First-principles data

We ran PBEsol on HSE06 geometries on B on Si's site next to Se on Si's site in diamond cubic Si (Fd-3m) (charge 0, spin 1/2, about Cs symmetry, nucleus: Si with 4 Si at 2.36 Å, 8.07 Å from the atom with the most spin, mean of 2 alike) (remark: probably depends on the cell's size) and found that its integrated spin magnetization in the atom's Voronoi volume is 0.005 electrons.